Calculated properties

compound	symmetry	method	states at Fermi level with spin-orbit coupling [per eV per atom]
Ni6In2AlSn3	Pmm2	r2SCAN meta-GGA	0.50
Am3TaO6Cl3	P6_3/m	r2SCAN meta-GGA	0.56